First-principles data

PET-MAD-S 1.6 (machine-learned potential) run on Ga2Al10AsP7Sb4 in Cm finished: VRH shear modulus G = 37.38 GPa, Hill-averaged Young's modulus = 94.62 GPa, maximum zone-centre phonon frequency ω_max of the modelled cell = 447.6 1/cm, formation energy referenced to the P3m1 phases of GaAl5As4Sb2 and GaAl5P4Sb2 = 3.600 meV atom⁻¹, VRH Poisson's ratio = 0.266, estimated Vickers hardness (empirical correlation) = 5.644 GPa
PET-OMat-S (machine-learned potential) run on monoclinic K2NiTe2 in C2/m finished: VRH shear modulus G = 9.20 GPa, Hill-averaged Young's modulus = 24.46 GPa, VRH Poisson's ratio = 0.329, longitudinal sound velocity vl (polycrystalline) = 2.972 km s⁻¹, transverse sound velocity vt of the polycrystalline aggregate = 1.501 km s⁻¹, Debye temperature derived from elastic moduli = 158.0 K
PET-OMat-S (machine-learned potential) run on hexagonal Sc6NiPt3Cu6 in P-6 finished: VRH shear modulus G = 34.59 GPa, Hill-averaged Young's modulus = 93.27 GPa, maximum zone-centre phonon frequency ω_max of the modelled cell = 273.4 1/cm, formation energy referenced to the P-62m phases of Sc3Ni2Cu3 and Sc3Pt2Cu3 = 5.355 meV atom⁻¹, VRH Poisson's ratio = 0.348, longitudinal sound velocity vl (polycrystalline) = 4.335 km s⁻¹
MACE-MPA-0 (machine-learned potential) run on Zn5S4Te in I-4 finished: VRH shear modulus G = 29.05 GPa, Hill-averaged Young's modulus = 75.32 GPa, elastic stiffness coefficient c11 = 92.96 GPa, elastic stiffness coefficient c12 = 41.73 GPa, elastic stiffness coefficient c13 = 49.78 GPa, elastic stiffness coefficient c33 = 86.36 GPa